First-principles data

According to rev-vdW-DF2, the band of the skeletal bend at CH bonded to two C and Hf (mixed with the bend of CH bonded to two C and Hf; 2 modes per cell) at the reacting site after the step N-H* + Hf(MeCp)2Me(OMe) → N-Hf(MeCp)2(OMe)* + CH4 on β-phase Si<sub>3</sub>N<sub>4</sub> (0001) surface with areal densities of 6.0 NH<sub>2</sub>/nm² and 6.0 NH/nm² (1.5 nm² cell) (remark: such values missed their lab check in r2SCAN+rVV10; the product may have lower forms) has an intensity-weighted mean harmonic frequency of 842 cm⁻¹.
According to ωB97X-D3(BJ), gaseous HfH3⁺ (singlet, cation of: hafnium trihydride) has a harmonic frequency 1 of 6 (lowest to highest) of 491 cm⁻¹, a harmonic frequency 2 of 6 (lowest to highest) of 626 cm⁻¹, a harmonic frequency 3 of 6 (lowest to highest) of 626 cm⁻¹, a harmonic frequency 4 of 6 (lowest to highest) of 1880 cm⁻¹, a harmonic frequency 5 of 6 (lowest to highest) of 1880 cm⁻¹ and a harmonic frequency 6 of 6 (lowest to highest) of 1908 cm⁻¹.
According to PBEsol, the band of the Si-O stretch of OH bonded to Si (mixed with the motion of the slab's own bonds; the lower in wavenumber of 2 such; one mode per cell) at the reacting site before the step O-H* + SiPh(OMe)3 → O-SiPh(OMe)2* + MeOH on amorphous SiO<sub>2</sub> with 4.1 OH/nm² (1.5 nm² cell) (remark: such values missed their lab check in r2SCAN+rVV10; one small patch, and a learned potential made the glass; less sure, as it couples to atoms that were held) has a harmonic frequency of 899 cm⁻¹.
At the PBEsol at r2SCAN's lattice level, a C–Al defect pair (C<sub>i</sub>–Al<sub>Si</sub>) in 4H-SiC (4H polytype, charge +1, Cs symmetry, local vibrational mode: the only one, mainly a stretch of C-C) shows a harmonic vibrational frequency of 1789 cm⁻¹.
At the ωB97X-D3(BJ) level, gaseous ReOBr⁻ (doublet, anion of: bromooxorhenium) shows a harmonic frequency 1 of 3 (lowest to highest) of 21 cm⁻¹, a harmonic frequency 2 of 3 (lowest to highest) of 220 cm⁻¹ and a harmonic frequency 3 of 3 (lowest to highest) of 1024 cm⁻¹.
At the PBEsol at r2SCAN's lattice level, a C-for-Al substitution in α-Al<sub>2</sub>O<sub>3</sub> (charge +1, C3 symmetry, local vibrational mode: the highest of 2, 2-fold degenerate) (remark: its lab check passed, but had no case like this) shows a harmonic vibrational frequency of 1390 cm⁻¹.
At the r2SCAN level, N on O's site next to interstitial H in monoclinic HfO2 in P21/c (charge 0, at a 3-fold site of O, C1 symmetry, local vibrational mode: the highest of 2, mainly a stretch of N-H) shows a harmonic vibrational frequency of 3385 cm⁻¹, a wavenumber ν̃ in the harmonic approximation for ²H on the defect's H site of 2467 cm⁻¹ and a harmonic frequency ω with nitrogen-15 substituted for the defect's nitrogen-14 atom of 3378 cm⁻¹.
At the RPBE at r2SCAN's lattice level, an O–Li defect pair (O<sub>i</sub>–Li<sub>i</sub>) in Si (charge +1, Cs symmetry, local vibrational mode: the 3rd highest of 4, mainly a stretch of O-Li) shows a harmonic vibrational frequency (64-site supercell, single k-point) of 555 cm⁻¹.
According to RPBE, a F–P defect pair (F<sub>i</sub>–P<sub>Ge</sub>) in Ge (at the measured lattice, charge 0, C3v symmetry, local vibrational mode: the 2nd highest of 2, shared by the defect's F and P) (remark: the cell may be too small) has a harmonic vibrational frequency (64-site supercell, single k-point) of 309 cm⁻¹.